[r2SCAN + spin-orbit coupling] Y2CoIr in Fm-3m: orbital contribution to the Ir magnetic moment with spins oriented along the a axis = 0.015 Bohr magnetons
[r2SCAN+rVV10] R-3m Pt2Te3(0001) on Fd-3m Si(111): interface dipole potential step ΔV = -0.02 eV
[r2SCAN+rVV10] NbO(110) on Cu2O(110) (remark: this method failed a lab check: work of separation): separation work = 2.67 J m⁻²
[r2SCAN+rVV10] FrAuNpSe3 in Cmcm: Au-site Vzz = -9.46 ×10²¹ V/m², EFG asymmetry parameter η at the Au site = 0.05, absolute value of the nuclear quadrupole coupling constant of gold = 125 MHz, highest ν_NQR(Au) = 62.6 MHz
[r2SCAN meta-GGA] Na3FeSe3 in P21/c: Néel temperature = 30 K, smallest spin wave velocity = 2.5 km s⁻¹
[r2SCAN+U+rVV10] MnAsF2 in P21/m: average Bader charge of Mn = 1.64 e, average Bader charge of As = 0.04 e, average Bader charge of F = -0.84 e
[r2SCAN meta-GGA] PuNF in R-3m: dNN(Pu–N) = 2.23 angstrom, dNN(Pu–F) = 2.51 angstrom
[r2SCAN with HSE06 band edges] LiScO2 in I41/amd, Mg on Sc's site, in the growth that favours it most (remark: further charges may be stable): formation energy ΔEf with the Fermi level at the center of the bandgap = -0.54 eV
[r2SCAN meta-GGA] Au4SnSb in F-43m, 197Au Mössbauer spectroscopy: ΔEQ(Au) = -2.92 mm/s, Au-site Vzz = -27.5 ×10²¹ V/m², EFG asymmetry parameter η at the Au site = 0.00
[r2SCAN meta-GGA] PdPt2B in Imma: Pt-site Vzz = 5.78 ×10²¹ V/m², EFG asymmetry parameter η at the Pt site = 0.47
[r2SCAN meta-GGA] La2IrAuGa in P21/m, 197Au Mössbauer spectroscopy: ΔEQ(Au) = 2.28 mm/s, Au-site Vzz = 21.5 ×10²¹ V/m², EFG asymmetry parameter η at the Au site = 0.10
[r2SCAN + spin-orbit coupling] foordite SnNb2O6: Seebeck coefficient S of the undoped material at 900 K = 560 μV/K